DFT results

Within rev-vdW-DF2, Mo(N(CH3)2)4 adsorbed on Mo(110) precovered with 4.6 H per nm² (1.75 nm² cell) (remark: this method missed its lab check on clean surfaces; an adsorbed state may be short-lived) is found to have an adsorption energy penalty vs. the clean surface (positive = weaker binding) of 0.20 eV.
Ru(acac)2(CO)2 adsorbed on Ru(0001) precovered with 15.7 Si per nm² (1.59 nm² cell, acac: acetylacetonate) was studied in RPBE//rev-vdW-DF2 (remark: the same calculation in rev-vdW-DF2 missed its lab check on clean surfaces; the search may have missed a lower arrangement of the layer; it binds differently on the clean surface), where its adsorption energy penalty vs. the clean surface (positive = weaker binding) equals 0.16 eV.
RhCp(CO)2 adsorbed on Rh(111) precovered with 3.8 NH per nm² (1.57 nm² cell) was studied in RPBE//rev-vdW-DF2 (remark: the same calculation in rev-vdW-DF2 missed its lab check on clean surfaces; it may split as it lands), where its adsorption energy penalty vs. the clean surface (positive = weaker binding) equals 0.47 eV.
Within r2SCAN+rVV10//rev-vdW-DF2, atomic Co adsorbed on Co/Si-terminated CoSi(100) precovered with 12.8 Si per nm² (1.56 nm² cell) (remark: the same calculation in rev-vdW-DF2 missed its lab check on clean surfaces; the surface itself rearranges; the layer rearranges into a higher form than its reference, and a lower one may exist; the energy of spin polarization is rev-vdW-DF2's; the slab's lower magnetic state isn't used; the clean surface's cell may differ in width) is found to have an adsorption energy penalty vs. the clean surface (positive = weaker binding) of -1.49 eV.
Within optB88-vdW//rev-vdW-DF2, Cp adsorbed on Al/Ni-terminated NiAl(110) precovered with 3.7 I per nm² (1.64 nm² cell) (remark: the same calculation in rev-vdW-DF2 missed its lab check on clean surfaces; the clean surface's cell may differ in width) is found to have an adsorption energy penalty vs. the clean surface (positive = weaker binding) of -0.17 eV.
Within r2SCAN+rVV10//rev-vdW-DF2, Cu(dmap)2 adsorbed on Al-terminated θ-CuAl2(001) precovered with 3.8 CH3 per nm² (1.83 nm² cell, dmap: 1-dimethylamino-2-propoxide) (remark: the same calculation in rev-vdW-DF2 missed its lab check on clean surfaces; the surface itself rearranges; the layer rearranges into a higher form than its reference, and a lower one may exist; the search may have missed a lower arrangement of the layer; it binds differently on the clean surface) is found to have an adsorption energy penalty vs. the clean surface (positive = weaker binding) of -0.28 eV.
Ir(EtCp)(chd) adsorbed on Ir(211) precovered with 1.6 (EtCp) per nm² (1.82 nm² cell, chd: 1,3-cyclohexadiene) was studied in optB88-vdW//rev-vdW-DF2 (remark: the same calculation in rev-vdW-DF2 missed its lab check on clean surfaces; it binds differently on the clean surface), where its adsorption energy penalty vs. the clean surface (positive = weaker binding) equals 1.93 eV.
MoF6 on Si-terminated tetragonal MoSi2(112) in the presence of preadsorbed fluorine (9.7 × 10¹⁴ atoms/cm²) (1.24 nm² cell) was studied in rev-vdW-DF2 (remark: this method missed its lab check on clean surfaces; the surface itself rearranges; the layer rearranges into a higher form than its reference, and a lower one may exist; an adsorbed state may be short-lived; a ligand has nearly left the adsorbed molecule; may include a further rebuilding of the surface), where its adsorption energy penalty vs. the clean surface (positive = weaker binding) equals 1.71 eV.
Within optB88-vdW//rev-vdW-DF2, AlCl3 adsorbed on Al-terminated RuAl(100) precovered with 3.1 (Cp) per nm² (1.61 nm² cell) (remark: the same calculation in rev-vdW-DF2 missed its lab check on clean surfaces; an adsorbed state may be short-lived; the clean surface's cell may differ in width; it binds differently on the clean surface) is found to have an adsorption energy penalty vs. the clean surface (positive = weaker binding) of 1.24 eV.